Simulation summary

Formula & Symmetry & Case & Theory & Result \\
\hline
CsK$_2$TlCl$_4$ & P2/m & - & PBEsol & hole effective mass (harmonic mean over directions) 1.747 m_e; VRH shear modulus G 8.44 GPa; E$_{VRH}$ 21.96 GPa; median photon energy hν for optical transitions 8.626 eV; Poisson's ratio (Voigt–Reuss–Hill average) 0.301 \\
InAl$_4$N$_2$As$_3$ & R3m & cell parameters taken from InAl$_4$N$_2$P$_3$ & r2SCAN & ⟨d$_{NN}$⟩ 2.101 Å; average of the 4 shortest interatomic distances from the As site 2.344 Å \\
Ti$_2$TaC & P6$_3$/mmc & pressure: 15 GPa & r2SCAN+SOC & volume per atom 13.3 Å3/atom \\
CeAs$_5$ & P2$_1$/m & - & PBEsol & volume per atom 21.5 Å3/atom \\